Simulation summary

Compound, Case, Functional, Remark, Spin population summed over all C atoms [electrons], Spin population summed over all Fe atoms [electrons], Spin population summed over all Si atoms [electrons]
4H-SiC, "Fe_Si center, polytype: 4H, defect charge: +1, total spin: 3/2, Si site: hexagonal, approx. defect point group: C3v", hybrid DFT (HSE06), the ground state is unsure, -0.48, 3.29, 0.19